Calculations on hexagonal Ni3AgInBi [#187] with HSE06 yield a near-Fermi-level density of states (DOS, window half-width ≈ 0.2 eV) of 0.325 states/eV per atom. Calculations on monoclinic MnCoNi2 [#12] with GGA-PBEsol yield a near-Fermi-level density of states (DOS, window half-width ≈ 0.2 eV) of 1.352 states/eV per atom, an avg. Fermi velocity vF of 2.334 10⁵ m/s, a spin polarization P close to the Fermi level of -1.89 % and a largest on-site spin moment of 2.458 Bohr magnetons.